Simulation summary

Calculations on Cu$_2$SiSe$_3$ in Imm2 with PET-OMat-S (machine-learned potential) yield a formation energy of -0.28 eV per atom.

With DFT (r2SCAN), we obtain for Ge5Si2C in P3m1 (-1.5% uniaxial strain along [11-20]) a lowest q = 0 optical phonon frequency ν$_{opt}$ (minus sign if imaginary) of 62.97 1/cm.

With rVV10, we obtain for AsSeBr in P21/m a volume of 27.2 A^3/atom.

Calculations on rhombohedral lanthanum orthoferrite in R$\bar{3}$c with revTPSS yield a magnetic moment of 0.79 μ_B/atom. Experiment gives LaFeO3 (orthorhombic perovskite, Pnma) a saturation moment per atom of 0.0088 μB (single crystal, in a saturating field, weak ferromagnetic moment of canted antiferromagnet).

Calculations on SnPbZn$_2$SeTe$_3$ in Pm with DFT (r2SCAN) yield a m$_h$* (harmonic average over directions) of 0.321 mₑ.

With DFT (LDA), we obtain for Pb$_3$GeO$_6$ in R$\bar{3}$ a volume of 12.8 A^3/atom.

With BEEF-vdW, we obtain for the cesium potassium phosphide CsK$_2$P in Fm$\bar{3}$m (remark: doubtful) a m$_h$* (harmonic average over directions) of 0.516 mₑ.

Calculations on the molybdenum niobium nitride Mo$_3$NbN$_4$ in I4/mmm with hybrid DFT (HSE06) yield an electronic density of states near the Fermi level (within about 0.2 eV) of 0.519 states/eV per atom.

Calculations on the barium gold antimonide Ba$_2$AuSb in Fm$\bar{3}$m with SCAN yield a volume of 34.9 A^3/atom.

With SCAN, we obtain for SrAu2Sn in R-3m an electronic density of states near the Fermi level (within about 0.2 eV) of 0.370 states/eV per atom and an average band velocity magnitude at E$_F$ of 9.485 10⁵ m/s.

Calculations on Ta2NiAl3 in P63/mmc with hybrid DFT (HSE06) yield an electronic density of states near the Fermi level (within about 0.4 eV) of 0.302 states/eV per atom, a modulus of rigidity (Hill average) of 130.1 GPa, a VRH-averaged elastic modulus E of 314.9 GPa, a stiffness matrix element C11 of 347.8 GPa, a stiffness matrix element C12 of 80.88 GPa and a stiffness matrix element C13 of 100.3 GPa.

Calculations on Cs$_2$TeS$_2$ in Cmc2$_1$ with DFT (LDA) yield an electron effective mass of 0.59 mₑ.

With revPBE0, we obtain for the cadmium mercury zinc selenide Cd$_2$HgZn$_3$Se$_6$ in P3m1 (using the Cd$_2$HgZn$_3$S$_6$ cell parameters) a calculated E$_g$ (direct) of 2.336 eV.

Calculations on MoSi$_5$C$_6$ in P3m1 with PBEsol+DMFT yield a largest long-lived d-shell local moment in the paramagnetic state of 0.161 Bohr magnetons, a largest instantaneous d-electron local moment of 1.750 Bohr magnetons and a QP mass enhancement of 1.128.

Calculations on La$_3$Y$_3$In$_3$Mg$_2$Al in Imm2 with DFT (r2SCAN) yield an electronic density of states near the Fermi level (within about 0.4 eV) of 0.604 states/eV per atom.

With hybrid DFT (HSE06), we obtain for the radium lanthanum iron oxide Ra$_2$LaFeO$_6$ in Fm$\bar{3}$m (remark: not the ground state) a calculated bandgap of 2.11 eV.